Calculated properties

HSE predicts that Cu2SrBaTeSeF2 (space group P4/nmm) has a mean atomic volume of 20.9 Å3/atom.
HSEsol predicts that SnBe7Cu16SrSi7Te32 (space group P-42m) has a net spin moment of 0.00 μB per atom.